First-principles data

compound & symmetry & system & theory & strain energy per atom [meV/atom] & average in-plane normal stress (+ tensile, − compressive) [GPa] \\
\hline
AlB7N8 & P3m1 & +0.5% biaxial strain in the (0001) plane & DFT-PBEsol & 0.807 & 4.444 \\